Crystal & System & Method & Remark & Decadic logarithm of the fraction of reactive collisions in the infinite-pressure limit at 100 °C & Decadic logarithm of the fraction of reactive collisions in the infinite-pressure limit at 200 °C & Decadic logarithm of the fraction of reactive collisions in the infinite-pressure limit at 300 °C & Decadic logarithm of the fraction of reactive collisions in the infinite-pressure limit at 400 °C \\
\hline
gas-phase reaction Hf(N(CH3)2)3Cp + HOSiH2OSiH2OH → Hf(OSiH2OSiH2OH)(N(CH3)2)3 + CpH & second reactant: a molecular model of a pair of neighbouring silanols; surface modeled: silica & transition-state theory with Eckart tunneling on ωB97M-V//ωB97X-D3(BJ) & not checked against measurements; a proton relay through the neighboring OH wasn't searched, and can be far lower; another of the model's groups binds in the highest saddle, which may lie too low & -9.6 & -9.3 & -9.0 & -8.8 \\